First-principles data

La2RhSi3 in #191 by r2SCAN → shear modulus 60 GPa, Young's modulus 150 GPa